The (10-2) face of CuAu5In (space group P21/m, #11) was studied in r²SCAN, where its surface energy equals 0.79 J/m2.

The (0001) face of NaY2Al7C7 (space group P-6m2, #187) was studied in r²SCAN (remark: may be polar), where its surface energy equals 1.04 J/m2.

Within r2SCAN+rVV10, the (10-16) face of AlAs (space group P63mc, #186) is found to have a surface energy of 1.11 J/m2.

The (01-12) face of ordered Sr0.5Ca0.5HfO3 (space group R3, #146) was studied in r2SCAN+rVV10, where its surface energy equals 1.52 J/m2.

The (230) face of ordered Hg0.25Zn0.75S (space group Pmn21, #31) was studied in r²SCAN, where its surface energy equals 0.40 J/m2.

The (001) face of Ta4PtZn2 (space group I4/mmm, #139) was studied in r²SCAN, where its surface energy equals 2.15 J/m2.

The (-111) face of BPO4NH3 (space group P1, #1) was studied in r2SCAN+D4, where its surface energy equals 0.76 J/m2.

The (101) face of AgMg2GaS4 (space group I-42m, #121) was studied in r²SCAN, where its surface energy equals 0.65 J/m2.

Within r²SCAN, the (33-1) surface of In8Ga3AlAs12 (space group P1) is found to have a surface energy of 0.62 J/m2.

The (11-23) face of Hf2W3Al (space group P63/mmc, #194) was studied in r²SCAN, where its surface energy equals 2.82 J/m2.

The (021) surface of Hf3Mo2Si4 (space group P212121) was studied in r²SCAN, where its surface energy equals 2.03 J/m2.

The (10-17) face of GaAl2GeSiAs3 (space group R3m, #160) was studied in r²SCAN (remark: may be polar), where its surface energy equals 1.09 J/m2.

The (3-2-12) surface of Cs2SnGeBr6 (space group R3) was studied in r2SCAN+rVV10 (remark: perhaps lowered by a distortion), where its surface energy equals 0.23 J/m2.

The (107) face of Ta2NbRe2 (space group I4/mmm, #139) was studied in r²SCAN, where its surface energy equals 3.28 J/m2.

Within r²SCAN, the (001) face of Ta2WCo2Au2 (space group I4/mmm, #139) is found to have a surface energy of 1.10 J/m2.

Within r²SCAN, the (10-12) face of Re3Ir4 (space group P63/m, #176) is found to have a surface energy of 3.43 J/m2.

The (011) face of Ca2GaAlO5 (space group Ima2, #46) was studied in r²SCAN (remark: may be polar), where its surface energy equals 1.66 J/m2.

Within r2SCAN+rVV10, the (010) surface of B2SO6 (space group P21/c) is found to have a surface energy of 0.32 J/m2.

The (010) surface of Sc2Fe3Co (space group Cmcm) was studied in r²SCAN, where its surface energy equals 1.97 J/m2.

The (101) face of Cr5B4 (space group Immm, #71) was studied in r²SCAN, where its surface energy equals 2.77 J/m2.

The (110) face of Ca4Al2Si2O11 (space group C2, #5) was studied in r²SCAN, where its surface energy equals 1.40 J/m2.

Within r²SCAN, the (010) surface of Si2ON2 (space group Aea2) is found to have a surface energy of 2.86 J/m2.

Within r²SCAN, the (11-22) face of ErCo3Si2 (space group P63/mmc, #194) (no spin) is found to have a surface energy of 2.42 J/m2.

The (10-10) surface of Fe2Rh3Zn (space group P-3m1) was studied in r²SCAN, where its surface energy equals 2.44 J/m2.

Within r²SCAN, the (100) face of MnCoC (space group P21/c, #14) is found to have a surface energy of 1.64 J/m2.

Within r²SCAN, the (0001) face of Ru2Ir3B3 (space group P3m1, #156) is found to have a surface energy of 2.20 J/m2.

Within r²SCAN, the (10-10) surface of Ti4Ni3Pd9 (space group P-6m2) (no spin) is found to have a surface energy of 1.99 J/m2.

Within r2SCAN+rVV10, the (102) face of NbPt5Si2 (space group P4/mcc, #124) is found to have a surface energy of 1.91 J/m2.

The (301) face of ordered Cs0.25Rb0.75CdCl3 (space group Im-3, #204) was studied in r2SCAN+rVV10, where its surface energy equals 0.37 J/m2.

The (105) face of Y3Ni8Ge8 (space group I4/mmm, #139) (no spin) was studied in r²SCAN, where its surface energy equals 1.30 J/m2.

The (010) face of ordered Mg0.5Zn0.5Se (space group Pmn21, #31) was studied in r2SCAN+rVV10, where its surface energy equals 0.54 J/m2.

Within r²SCAN, the (201) face of Sc2Pt5Al (space group Pbam, #55) is found to have a surface energy of 1.42 J/m2.